Calculations on CrCo₅Ca₂₄O₃₆ in P3̄, #147 with r2SCAN+U yield a shear modulus of 70 GPa and a Young's modulus of 176 GPa. With LDA against the same mixture relaxed again, we obtain for Sc5Se6 in C2/m (compare: mixture) an energy in LDA above the mixture of its competing phases of -24 meV per atom. Calculations on Pd₅TbGe in P4/mmm, #123 with DFT (PBEsol) yield a density of 11.05 g/cm³, an energy above competing phases of -7 meV/atom and a states at Fermi level of 0.14 per eV per atom. With DFT (r2SCAN), we obtain for CaNb2Ir2 in I4/mmm a shear modulus of 55 GPa and a Young's modulus of 147 GPa. Calculations on Ga3SiCN3 in Pm with DFT (r2SCAN) yield a computed least direct gap of 3.04 eV. Calculations on NaCsSe in P4/nmm, #129 with hybrid DFT (HSE06) yield a computed least direct gap of 3.22 eV. With r2SCAN+rVV10, we obtain for Ag16PtSn7Te16Se8 in Pm a bulk modulus of 43 GPa. With r2SCAN+rVV10, we obtain for a (110)-oriented surface of CdHg₃S₄ in I4̄2m, #121 a surface energy of 0.4 J/m². Calculations on a (101̄0)-oriented surface of NiAs-type scandium monotelluride with RPBE yield an adsorption energy of CH3 by RPBE of 0.44 eV. With DFT (r2SCAN), we obtain for In₂Sr₃O₆ in Pmc2₁, #26 a volume of 15 Å³ per atom. Calculations on bismuth orthoniobate in Pbcn, #60 with r2SCAN+rVV10 yield a density of 7.22 g/cm³ and a cohesive energy of 5.78 eV/atom. Experimentally, BiNbO4 (phase not stated) has a density of 7.297 g/cm³ (from XRD lattice parameters). Calculations on FeB2O4 in C2/c with DFT (r2SCAN) yield a volume of 8 Å³ per atom.